1. Si₃Ge₂Sn (P3m1, no. 156): PET-OMat-S (machine-learned potential) elastic constant C44 36.81 GPa, Poisson's ratio (Hill average) 0.228, Vickers hardness (empirical estimate) 6.205 GPa, longitudinal speed of sound in a polycrystal 5.373 km/s, transverse speed of sound in a polycrystal 3.188 km/s, elastic Debye temperature 365.2 K
2. ScRuNiAl (F-43m): r2SCAN elastic constant C44 88.92 GPa, Poisson's ratio (Hill average) 0.270, longitudinal speed of sound in a polycrystal 6.445 km/s, transverse speed of sound in a polycrystal 3.618 km/s, elastic Debye temperature 495.9 K
3. LaFBrI (R3m, no. 160): PET-MAD-S 1.6+D3(BJ) (machine-learned potential) elastic constant C44 6.26 GPa, Poisson's ratio (Hill average) 0.282
4. ZnCaO₂ (R-3m, no. 166): LDA elastic constant C44 -5.85 GPa
5. Al₂Au₂MgSr (P-3m1, no. 164): SevenNet-0 (machine-learned potential) elastic constant C44 12.96 GPa, Poisson's ratio (Hill average) 0.373, longitudinal speed of sound in a polycrystal 3.458 km/s, transverse speed of sound in a polycrystal 1.558 km/s, elastic Debye temperature 186.0 K
6. W₇Ta (P4/mmm, no. 123): HSE06 elastic constant C44 135.4 GPa, Poisson's ratio (Hill average) 0.292, longitudinal speed of sound in a polycrystal 5.219 km/s, transverse speed of sound in a polycrystal 2.830 km/s, elastic Debye temperature 372.8 K
7. Sn2PtS4Se2 (P3m1): PET-OMat-S+D3(BJ) (machine-learned potential) elastic constant C44 15.19 GPa, Poisson's ratio (Hill average) 0.261
8. Al₃Pd₂Y (P6/mmm, no. 191): PET-OMat-S (machine-learned potential) elastic constant C44 60.72 GPa, Poisson's ratio (Hill average) 0.279, longitudinal speed of sound in a polycrystal 5.643 km/s, transverse speed of sound in a polycrystal 3.122 km/s, elastic Debye temperature 397.2 K
9. Sc4SiGeS2 (I-4m2): PET-OMat-S (machine-learned potential) elastic constant C44 36.75 GPa, Poisson's ratio (Hill average) 0.229, longitudinal speed of sound in a polycrystal 6.365 km/s, transverse speed of sound in a polycrystal 3.773 km/s, elastic Debye temperature 463.7 K
10. AlPdMg₅ (P4/mmm, no. 123): PET-MAD-S 1.6 (machine-learned potential) elastic constant C44 34.80 GPa, Poisson's ratio (Hill average) 0.275, longitudinal speed of sound in a polycrystal 5.389 km/s, transverse speed of sound in a polycrystal 3.001 km/s, elastic Debye temperature 364.6 K
11. CoRuTa₄ (I422, no. 97): PET-OMat-S (machine-learned potential) elastic constant C44 49.95 GPa, Poisson's ratio (Hill average) 0.392, longitudinal speed of sound in a polycrystal 4.312 km/s, transverse speed of sound in a polycrystal 1.817 km/s, elastic Debye temperature 240.2 K
12. PdTiGe (F-43m, no. 216): AM05 elastic constant C44 77.51 GPa, Poisson's ratio (Hill average) 0.335, longitudinal speed of sound in a polycrystal 5.474 km/s, transverse speed of sound in a polycrystal 2.725 km/s, elastic Debye temperature 354.5 K